* reaction Ru(EtCp)(dmpd)* → Ru(dmpd)* + (EtCp)* on Ru(10-11), dmpd: 2,4-dimethylpentadienyl: rev-vdW-DF2 (remark: a lower path, on which other bonds change too, may exist; DFT didn't follow the whole path) d(Ru–C) at the transition state for the bond being cleaved 2.17 Å, ν‡ (magnitude of the imaginary frequency, fixed slab) 95 cm⁻¹, net adsorbate charge at the transition state from Bader analysis -0.19 e, ΔE_ZPE‡ for the forward reaction -0.07 eV
* reaction Ru(dmbd)(CO)3* → Ru(dmbd)(CO)2* + CO* on Al-terminated RuAl(100) precovered with 6.2 CH3 per nm², 1.61 nm² cell, dmbd: 2,3-dimethylbutadiene: rev-vdW-DF2 (remark: the barrier may be too high, as the path starts above the reactants' lowest state; a lower path may have been missed; DFT didn't follow the whole path) d(Ru–C) at the transition state for the bond being cleaved 2.07 Å, ν‡ (magnitude of the imaginary frequency, fixed slab) 40 cm⁻¹, net adsorbate charge at the transition state from Bader analysis -1.26 e, ΔE_ZPE‡ for the forward reaction -0.06 eV